Calculated properties

Within DD-PBE0 on HSE06 geometries, Zr-site Tc in monoclinic ZrO$_{2}$ (charge -3, spin 1, about C1 symmetry, nucleus: Zr with 7 O at 2.05 to 2.29 Å, 3.19 Å from the atom with the most spin) (remark: hardly checked against measurements for such a metal; this charge is never the stable one; the ground state is unsure; the isotropic part is numerically unsure by about 3 MHz; the isotropic part lacks core polarization) is found to have an isotropic component of the ⁹¹Zr hyperfine tensor of -6.23 MHz.